First-principles data

[LDA] yttrium-doped wurtzite AlN (16.7% of cation sites) with dopants filling consecutive basal planes in turn, stress-free Al₄₀Y₈N₄₈ supercell, coherent polarization reversal via the layered hexagonal structure (remark: the same calculation in r2SCAN+rVV10 missed its lab check; real films switch at far lower fields): forward-switching intrinsic Ec, from the steepest gradient of the energy–polarization path = 26.3 MV/cm, intrinsic coercive field for backward switching, from the steepest slope of the energy path = 26.3 MV/cm
[PBEsol] HfO₂ in the polar orthorhombic phase (space group Pca2_1, No. 29) with uncompensated V_O on 1.56% of O sites, (001) film at -2% biaxial strain, Hf32O63 cell, uniform polarization reversal through the tetragonal structure (remark: the same calculation in r2SCAN+rVV10 missed its lab check; real films switch at far lower fields): forward-switching intrinsic Ec, from the steepest gradient of the energy–polarization path = 18.8 MV/cm, intrinsic coercive field for backward switching, from the steepest slope of the energy path = 18.5 MV/cm
[PBEsol] layer-ordered wurtzite GaN with Sc on 41.7% of cation sites, all in every second (0001) cation layer, stress-free Ga₂₈Sc₂₀N₄₈ supercell, coherent polarization reversal via the layered hexagonal structure (remark: the same calculation in r2SCAN+rVV10 missed its lab check; real films switch at far lower fields): forward-switching intrinsic Ec, from the steepest gradient of the energy–polarization path = 17.0 MV/cm, intrinsic coercive field for backward switching, from the steepest slope of the energy path = 17.0 MV/cm
[r²SCAN+rVV10] Sc-doped wurtzite GaN with Sc on 25% of cation sites, fully relaxed, one Ga₃₆Sc₁₂N₄₈ SQS, uniform switching through the layered hexagonal (P6_3/mmc) structure (remark: this method missed its lab check; real films switch at far lower fields): forward-switching intrinsic Ec, from the steepest gradient of the energy–polarization path = 25.6 MV/cm, intrinsic coercive field for backward switching, from the steepest slope of the energy path = 25.4 MV/cm
[r2SCAN] Pca2₁ HfO₂ with Gd on 12.5% and Ta on 12.5% of the cation sites, stress-free boundary conditions, one quasirandom Hf₂₄Gd₄Ta₄O₆₄ simulation cell, whole-cell polarization switching that swaps polar and spacer layers (remark: the same calculation in r2SCAN+rVV10 missed its lab check; another path to the same state is lower; real films switch at far lower fields): forward-switching intrinsic Ec, from the steepest gradient of the energy–polarization path = 8.3 MV/cm, intrinsic coercive field for backward switching, from the steepest slope of the energy path = 15.8 MV/cm
[LDA] wurtzite ZnO with Mg on 33.3% of the cation sites, (0001) film at +3% biaxial strain, one quasi-random Zn32Mg16O48 cell, uniform polarization reversal through the layered hexagonal structure (remark: the same calculation in r2SCAN+rVV10 missed its lab check; real films switch at far lower fields): forward-switching intrinsic Ec, from the steepest gradient of the energy–polarization path = 9.8 MV/cm, intrinsic coercive field for backward switching, from the steepest slope of the energy path = 9.7 MV/cm
[r2SCAN] HfO₂ in the polar orthorhombic Pca2_1 structure doped with Sn at 6.25% of cation sites and containing uncompensated O vacancies at 1.56% of O sites, cell relaxed to zero stress, single Hf₃₀Sn₂O₆₃ SQS, all units switched together via the tetragonal structure (remark: the same calculation in r2SCAN+rVV10 missed its lab check; the tetragonal structure is distorted; real films switch at far lower fields): forward-switching intrinsic Ec, from the steepest gradient of the energy–polarization path = 15.6 MV/cm, intrinsic coercive field for backward switching, from the steepest slope of the energy path = 11.5 MV/cm
[r2SCAN] polar orthorhombic (Pca21) Hf0.5Zr0.5O2 with Ce on 6.25% of the cation sites, (001) film at -2% biaxial strain, one quasi-random Hf15Zr15Ce2O64 cell, uniform polarization reversal through the tetragonal structure (remark: the same calculation in r2SCAN+rVV10 missed its lab check; real films switch at far lower fields): forward-switching intrinsic Ec, from the steepest gradient of the energy–polarization path = 12.7 MV/cm, intrinsic coercive field for backward switching, from the steepest slope of the energy path = 12.2 MV/cm
[LDA] Ta/N co-substituted polar orthorhombic Hf₀.₅Zr₀.₅O₂, Ta at 6.25% of the cation sublattice and N at 3.12% of the anion sublattice, zero stress, single Hf₁₅Zr₁₅Ta₂O₆₂N₂ SQS, homogeneous polarization switching via Pbcm, O ions crossing the cation planes (remark: the same calculation in r2SCAN+rVV10 missed its lab check; real films switch at far lower fields): forward-switching intrinsic Ec, from the steepest gradient of the energy–polarization path = 17.3 MV/cm, intrinsic coercive field for backward switching, from the steepest slope of the energy path = 17.6 MV/cm
[r2SCAN] polar orthorhombic Hf₀.₅Zr₀.₅O₂ (space group 29) with cation-site Y at 6.25% and compensating O vacancies on 1.56% of the O sublattice, Hf₁₅Zr₁₅Y₂O₆₃ SQS (one configuration), (111) film strained biaxially by -3%, collective polarization reversal, o-t-o path (remark: the same calculation in r2SCAN+rVV10 missed its lab check; real films switch at far lower fields): forward-switching intrinsic Ec, from the steepest gradient of the energy–polarization path = 7.0 MV/cm, intrinsic coercive field for backward switching, from the steepest slope of the energy path = 4.8 MV/cm
[LDA] Lu-doped wurtzite GaN with Lu on 16.7% of cation sites, (0001) epitaxial film, biaxial strain of 0%, alloy modelled by one Ga₄₀Lu₈N₄₈ SQS, spatially uniform P reversal passing through hexagonal BN-like layers (remark: the same calculation in r2SCAN+rVV10 missed its lab check; real films switch at far lower fields): forward-switching intrinsic Ec, from the steepest gradient of the energy–polarization path = 36.8 MV/cm, intrinsic coercive field for backward switching, from the steepest slope of the energy path = 37.1 MV/cm
[PBEsol] Ti-alloyed polar Pca2₁ Hf₀.₅Zr₀.₅O₂ with Ti on 6.25% of cation sites, (111) epitaxial film, biaxial strain of +2%, alloy modelled by one Hf₁₅Zr₁₅Ti₂O₆₄ SQS, spatially uniform switching by oxygen transit through the metal planes, via Pbcm (remark: the same calculation in r2SCAN+rVV10 missed its lab check; real films switch at far lower fields): forward-switching intrinsic Ec, from the steepest gradient of the energy–polarization path = 14.9 MV/cm, intrinsic coercive field for backward switching, from the steepest slope of the energy path = 15.8 MV/cm
[r²SCAN+rVV10] wurtzite Al0.67Sc0.33N with B on 8.33% of the cation sites, (0001) film at 0% biaxial strain, one quasi-random Al28Sc16B4N48 cell, uniform polarization reversal through the layered hexagonal structure (remark: this method missed its lab check; real films switch at far lower fields): forward-switching intrinsic Ec, from the steepest gradient of the energy–polarization path = 24.2 MV/cm, intrinsic coercive field for backward switching, from the steepest slope of the energy path = 29.3 MV/cm
[LDA] wurtzite-structure AlN containing 4.17 at.% beryllium and 4.17 at.% hafnium relative to total cations, fully relaxed, one Al₄₄Be₂Hf₂N₄₈ SQS, uniform switching through the layered hexagonal (P6_3/mmc) structure (remark: the same calculation in r2SCAN+rVV10 missed its lab check; real films switch at far lower fields): forward-switching intrinsic Ec, from the steepest gradient of the energy–polarization path = 23.6 MV/cm, intrinsic coercive field for backward switching, from the steepest slope of the energy path = 23.7 MV/cm
[LDA] ZrO₂ in the polar orthorhombic Pca2_1 structure doped with Sn at 6.25% of cation sites and containing uncompensated O vacancies at 1.56% of O sites, zero stress, single Zr₃₀Sn₂O₆₃ SQS, homogeneous polarization switching via Pbcm, O ions crossing the cation planes (remark: the same calculation in r2SCAN+rVV10 missed its lab check; real films switch at far lower fields): forward-switching intrinsic Ec, from the steepest gradient of the energy–polarization path = 13.1 MV/cm, intrinsic coercive field for backward switching, from the steepest slope of the energy path = 13.0 MV/cm
[PBEsol] Lu-doped wurtzite AlN with Lu on 8.33% of cation sites, (0001) epitaxial film, biaxial strain of +1%, alloy modelled by one Al₄₄Lu₄N₄₈ SQS, spatially uniform P reversal passing through hexagonal BN-like layers (remark: the same calculation in r2SCAN+rVV10 missed its lab check; real films switch at far lower fields): forward-switching intrinsic Ec, from the steepest gradient of the energy–polarization path = 28.3 MV/cm, intrinsic coercive field for backward switching, from the steepest slope of the energy path = 28.1 MV/cm